Computed values

Formula & Symmetry & System & Theory & Result \\
\hline
Sc$_4$AsP$_2$Se & P4/mmm & - & DFT-r2SCAN & atomic volume 19.5 Å^3/atom \\
GeSbF$_5$ & P1 & - & r²SCAN+rVV10 & unit cell dimension b 6.322 Å; c 7.102 Å; crystallographic density D$_x$ 4.554 g/cc; mean nearest-neighbor separation 1.930 Å; average distance from Sb to its 5 nearest neighbors 2.151 Å \\
triclinic NbBiO$_4$ & - & Gd incorporated on the Nb sublattice (GdNb) (site 2 of 2), substituted fraction x = 1/4 & N12 & total spin moment m$_s$ of the cell 7 μ_B; maximum local spin moment 6.740 μ_B \\
Ti3Cu2 & I4/mmm & (110) surface, 4.3 Å film & DFT-PBEsol & near-Fermi-level density of states (DOS, window half-width ≈ 0.2 eV) 0.997 states/eV per atom \\